orthorhombic Sr<sub>4</sub>Ag<sub>3</sub>Sn (space group Pmm2, orthorhombic), under biaxial strain of +2% in the (001) plane by DFT (PBEsol) (remark: doubtful) -> ΔE vs. the undeformed cell 3.771 meV per atom
tetragonal Fe<sub>5</sub>RhPt<sub>2</sub> (space group I4/mmm, tetragonal), +2% biaxial (001) strain at constant perpendicular cell length by MACE-MPA-0 (machine-learned potential) -> ΔE vs. the undeformed cell 13.09 meV per atom, direction-averaged in-plane stress σ<sub>ip</sub> (positive for tension) 7.492 GPa
Hf3ZrPd4Ge4 (space group Pm), -1% biaxial strain in the (001) plane by PET-OMat-S (machine-learned potential) -> ΔE vs. the undeformed cell 2.869 meV per atom, direction-averaged in-plane stress σ<sub>ip</sub> (positive for tension) -2.738 GPa
orthorhombic triuranium octaoxide (space group Cmmm, orthorhombic), +2.25% biaxial (010) strain at constant perpendicular cell length by CHGNet 0.3.0 (machine-learned potential) -> ΔE vs. the undeformed cell 16.16 meV per atom, direction-averaged in-plane stress σ<sub>ip</sub> (positive for tension) 7.642 GPa
tetragonal Y<sub>12</sub>AlSn<sub>3</sub> (space group P4/mmm, tetragonal), strained +3.38% in shear between [110] and [001] by MACE-MPA-0 (machine-learned potential) -> ΔE vs. the undeformed cell 3.894 meV per atom, τ 1.297 GPa
CoPt6Sn (space group P4/mmm), -1% biaxial strain in the (001) plane by PET-OMat-S (machine-learned potential) -> ΔE vs. the undeformed cell 1.956 meV per atom, direction-averaged in-plane stress σ<sub>ip</sub> (positive for tension) -2.066 GPa
La2Zr2O7 (space group Fd-3m), +2.4% biaxial strain in the (111) plane, other dimensions held by r²SCAN+SOC -> ΔE vs. the undeformed cell 19.41 meV per atom, direction-averaged in-plane stress σ<sub>ip</sub> (positive for tension) 8.509 GPa
tetragonal BaPt<sub>2</sub>P (space group I4<sub>1</sub>/amd, tetragonal), under biaxial strain of +1.5% in the (110) plane by PET-OMat-S (machine-learned potential) -> ΔE vs. the undeformed cell 3.139 meV per atom, direction-averaged in-plane stress σ<sub>ip</sub> (positive for tension) 1.283 GPa
tetragonal Pt<sub>4</sub>NiCu<sub>5</sub> (space group P4/mmm, tetragonal), under biaxial strain of +2% in the (001) plane by DFT (PBEsol) -> ΔE vs. the undeformed cell 3.462 meV per atom, direction-averaged in-plane stress σ<sub>ip</sub> (positive for tension) 1.984 GPa
rhombohedral perovskite LAO, under biaxial strain of +1% in the (10-10) plane by r2SCAN meta-GGA -> ΔE vs. the undeformed cell 1.879 meV per atom, direction-averaged in-plane stress σ<sub>ip</sub> (positive for tension) 3.562 GPa
monoclinic Au<sub>3</sub>AgSn<sub>3</sub> (space group Cm, monoclinic), under biaxial strain of -1% in the (100) plane by SevenNet-l3i5 (machine-learned potential) -> ΔE vs. the undeformed cell 0.576 meV per atom, direction-averaged in-plane stress σ<sub>ip</sub> (positive for tension) -0.398 GPa
CdHgSeTe (space group Pmm2), +1% biaxial strain in the (010) plane by Stillinger-Weber (force field) -> ΔE vs. the undeformed cell 1.556 meV per atom, direction-averaged in-plane stress σ<sub>ip</sub> (positive for tension) 0.799 GPa
orthorhombic La<sub>2</sub>Cu<sub>2</sub>O<sub>5</sub> (space group Pbam, orthorhombic), +2.4% biaxial (001) strain at constant perpendicular cell length by MACE-MPA-0 (machine-learned potential) -> ΔE vs. the undeformed cell 10.61 meV per atom, direction-averaged in-plane stress σ<sub>ip</sub> (positive for tension) 5.189 GPa
Mg3Nb6O11 (space group P-3m1), -1.5% biaxial strain in the (0001) plane by DFT (PBEsol) -> ΔE vs. the undeformed cell 6.510 meV per atom, direction-averaged in-plane stress σ<sub>ip</sub> (positive for tension) -5.688 GPa
kesterite-type Cu<sub>2</sub>ZnGeTe<sub>4</sub>, +1.5% strain along [001], no Poisson relaxation by vdW-DF -> ΔE vs. the undeformed cell 1.106 meV per atom, uniaxial tensile stress (negative in compression) 0.752 GPa
GaAl2P3 (space group Cc), -2% uniaxial strain along [100] by DFT-LDA -> ΔE vs. the undeformed cell 3.331 meV per atom, uniaxial tensile stress (negative in compression) -2.595 GPa
open-framework silicon (Si24) (space group Cmcm, orthorhombic), under uniaxial strain of +1.6% in the [001] direction by PET-OMat-S (machine-learned potential) -> ΔE vs. the undeformed cell 2.067 meV per atom, uniaxial tensile stress (negative in compression) 1.904 GPa
rhombohedral TaTiCo<sub>3</sub>Cu (space group R3m, rhombohedral), under uniaxial strain of +1.6% in the [0001] direction by EAM (force field) -> ΔE vs. the undeformed cell 2.025 meV per atom, uniaxial tensile stress (negative in compression) 3.084 GPa
3R-molybdenum diselenide (space group R3m, rhombohedral), under uniaxial strain of +1% in the [0001] direction by PET-OMat-S+D3(BJ) (machine-learned potential) -> ΔE vs. the undeformed cell 0.289 meV per atom, uniaxial tensile stress (negative in compression) 0.462 GPa
hexagonal Mo<sub>4</sub>AlRuN<sub>2</sub> (space group P-6m2, hexagonal), -1.5% strain along [11-20], no Poisson relaxation by MACE-MPA-0 (machine-learned potential) -> ΔE vs. the undeformed cell 3.409 meV per atom, uniaxial tensile stress (negative in compression) -5.935 GPa
trigonal Hg<sub>3</sub>Zn<sub>3</sub>Se<sub>4</sub>Te<sub>2</sub> (space group P3m1, trigonal), -4.5% strain along [0001], no Poisson relaxation by Stillinger-Weber (force field) -> ΔE vs. the undeformed cell 16.49 meV per atom, uniaxial tensile stress (negative in compression) -4.481 GPa
tetragonal PtCu<sub>3</sub> (space group P4/nmm, tetragonal), under biaxial strain of -2.4% in the (001) plane by r2SCAN meta-GGA (remark: doubtful) -> ΔE vs. the undeformed cell 5.675 meV per atom
tetragonal lithium barium orthosilicate (space group I-42m, tetragonal), under biaxial strain of +2% in the (100) plane by r²SCAN+rVV10 -> ΔE vs. the undeformed cell 3.689 meV per atom, direction-averaged in-plane stress σ<sub>ip</sub> (positive for tension) 2.572 GPa
Sn5SSe3Te (space group I4mm), -1% uniaxial strain along [001] by DFT (PBEsol) -> ΔE vs. the undeformed cell 0.786 meV per atom, uniaxial tensile stress (negative in compression) -0.966 GPa